Computed values

## LiTi2S4 (space group C2/m), (40-1) surface
r²SCAN+rVV10 results
surface energy: 0.54 J/m2

## orthorhombic LiAsF$_{6}$·H$_{2}$O(310) slab (space group Imma)
r²SCAN+rVV10 results
surface energy: 0.35 J/m2

## trigonal BaVTeO$_{6}$(11-24) slab (space group P-31c)
r²SCAN results
surface energy: 0.63 J/m2

## dimorphite (As4S3) (space group Pnma), (100) surface
r²SCAN+rVV10 results
surface energy: 0.16 J/m2

## CdIn4Sb4S (space group I-4), (130) surface
r²SCAN+rVV10 results
surface energy: 0.56 J/m2

## orthorhombic Nb$_{3}$B$_{4}$(015) slab (space group Immm)
r²SCAN results
surface energy: 2.93 J/m2

## Mg2SeS (space group P-4m2), (113) surface
r²SCAN results
surface energy: 0.76 J/m2

## monoclinic uranyl divanadate(110) slab (space group P2$_{1}$/c)
r²SCAN results
remark: may be polar
surface energy: 0.44 J/m2